Calculated properties

We ran collision-limit rate theory on PW6B95-D3(BJ)//ωB97X-D3(BJ) on the gas-phase protolysis ScCp2Cl + HI → ScCp2I + HCl (remark: the same calculation in ωB97M-V missed its lab check on rates; no saddle was found, and the real rate may be far lower) and found that its upper limit to log₁₀ k at 100 °C (high-pressure limit, k in cm³ molecule⁻¹ s⁻¹) is -10.0, its upper limit to log₁₀ k at 200 °C (high-pressure limit, k in cm³ molecule⁻¹ s⁻¹) is -10.0, its upper limit to log₁₀ k at 300 °C (high-pressure limit, k in cm³ molecule⁻¹ s⁻¹) is -9.9 and its upper limit to log₁₀ k at 400 °C (high-pressure limit, k in cm³ molecule⁻¹ s⁻¹) is -9.9.
When diffusion of the pair of substitutional As and a vacancy on Si sites along the coincidence interface of tetragonal MoSi2(110) with Si-terminated 3C-SiC(111) (matched at 4:9 surface cells, rotated by 0.1°, SiC strained by -2% and -2.3%) is calculated with r²SCAN (remark: this method missed its lab check; an idealized interface), the segregation energy relative to the same defect in bulk MoSi2 (negative = favourable) is -1.01 eV.
We ran PBEsol on HSE06 geometries on a vacancy–silicon defect pair (V_B–Si_B) in h-BN (at the measured lattice, charge -3, spin 1/2, about C1 symmetry, nucleus: N with 2 B at 1.41 to 1.45 Å and 1 Si at 1.71 Å, 1.71 Å from the atom with the most spin) (remark: the sign means little, as η is near 1) and found that its CQ(¹⁴N) is -0.47 MHz.
When a short-circuited SrVO3(001)/wurtzite GaN(0001)/SrVO3(001) capacitor with SrO-terminated electrodes (8 cation layers thick, cubic perovskite SrVO3 strained to match the film, single domain with abrupt interfaces) is calculated with LDA on r2SCAN+rVV10 geometries (remark: not checked against measurements; an electrode reconstructed; sensitive to spin; carriers spilled into the film in r2SCAN+rVV10, so barriers and fields reflect a pinned band edge, not the interface), the out-of-plane internal field E_int in the film (positive if parallel to the polarization) is -15.3 MV/cm.
When near-interfacial V_O defect with one H atom added, a-Al2O3 on a-SiO2 (a-SiO2 side of interface 1, d = 0.5 Å) is calculated with HISS (remark: one site in one model; an unsure charge correction; not checked against measurements), the reaction energy of passivation with H2 as the atomic reservoir, EF at midgap of amorphous Al2O3 (negative if exothermic) is -1.37 eV.
When the etch step (*Ge)2GeI2 → the surface without it + GeI2(g) (GeI2 leaving; once the site has reacted with 1 HI) on (2×1)-reconstructed Ge(100) surface with each dimer atom capped by a single H (supercell cross-section 1.28 nm²) is calculated with r2SCAN+rVV10 (remark: the saddle may be that of another motion), the Δμz per cell (TS − initial surface, z pointing out of the surface) is -0.25 e Å.
When a Zn atom (with a share of the trapped electrons; neighbours O at 1.95, 2.00 and 2.24 Å; nearest metal In at 2.56 Å; 4.37 Å from the defect) at interstitial H (charge -1; as a hydroxyl; nearest metals Zn at 2.4 Å, Zn at 2.5 Å, In at 2.7 Å, In at 2.9 Å and In at 3.0 Å) in a-In–Ga–Zn–O with cation ratio In:Ga:Zn = 2:1:2 is calculated with LAK ΔSCF on r2SCAN geometries (remark: not checked against measurements; a learned potential made the glass; it may ionize in a larger cell; metals trap two of the electrons, and in HSE06 such forms are almost never as stable as charge +1; includes a lasting rearrangement of the glass; without the cell's charged background, about 0.2 eV higher per unit of positive charge), the Zn 2p XPS binding energy shift vs. the mean over Zn atoms in the defect-free film is -0.12 eV.
When the aqueous oxidation of the Si-H bond of Si(CH3)3-H (a cluster model of hydrogen-rich SiC or SiCO) by HO2⁻ (3 further explicit waters, etchant at 1 mol/L, an alternative to the lowest path found, one-step oxidation) is calculated with ωB97M-V/SMD//B3LYP-D4 (remark: this method missed its lab check), the maximum Gibbs energy rise from the reactants or any minimum to a later transition state at 25 °C is 112.8 kJ mol⁻¹.